orthorhombic YIrC2 (Amm2) (lattice parameters set to YCoC2 values) was studied in PBE, where its density of states within about 0.2 eV of the Fermi level equals 0.319 states/eV per atom and its mean Fermi velocity equals 4.087 10⁵ m/s.
Within CHGNet 0.3.0 (machine-learned potential), trigonal MgHg2S2Se (P3m1) (at a pressure of 2 GPa) is found to have a volume of 25.8 Å³/atom.
Within vdW-DF2, WNb3Se7Te (P3m1) (remark: doubtful: it includes the strain energy of another functional's geometry) is found to have a formation energy of -0.48 eV/atom.
Within PBE, cubic SiSn (Pm-3m) is found to have a mean Fermi velocity of 13.18 10⁵ m/s and an energy relative to the P-3m1 structure of 222.7 meV/atom.
half-Heusler VFeSb (lattice parameters set to NbFeSb values) was studied in WC, where its calculated smallest direct gap equals 0.705 eV.
Within LDA, trigonal PbBrI (P3m1) (biaxially strained by +0.8% in the (0001) plane) (remark: without LO-TO splitting) is found to have a highest zone-center phonon of 130 cm-1.
Within PBEsol, orthorhombic GeSiO4 (Cmmm) (biaxially strained by +1.5% in the (001) plane) is found to have a static dielectric constant of 13.5.
monoclinic InAlGaAs3 (Cm) was studied in HSE06@PBE, where its calculated band gap equals 0.90 eV.
monoclinic PtNi3Ge4 (Pm) was studied in optB86b-vdW, where its calculated band gap equals 0.00 eV.
antiperovskite Sc3InN (Pm-3m) (biaxially strained by -4.5% in the (001) plane) was studied in PET-MAD-S 1.6 (machine-learned potential) (remark: without LO-TO splitting), where its highest zone-center phonon equals 572 cm-1.
Within PBE, FeSi-type ruthenium monosilicide (biaxially strained by -2.25% in the (001) plane) is found to have a volume of 13.1 Å³/atom.
trigonal MgMnTe2 (P-3m1) was studied in PBE (remark: not the ground state), where its magnetic moment equals 1.25 μB/atom.